DFT results

Q: What does HISS give for an interstitial H2 molecule in amorphous InGaZnO4 (cooled at 3 K/ps) (mean over sites beside voids, Fermi level at the conduction band minimum, against H2 gas) (remark: a learned potential made the glass; not checked against measurements)?
A: The defect formation energy for undissociated H2 at charge 0 is 0.20 eV.

Task: estimate the rev-vdW-DF2 result for the adsorption system SiH2OC(CH3)(CHC(CH3)(O)) on molybdenum (110) (remark: this method missed its lab check).
Answer: formation energy relative to CH4(g), H2O(g), SiH4(g) and H2(g) 1.03 eV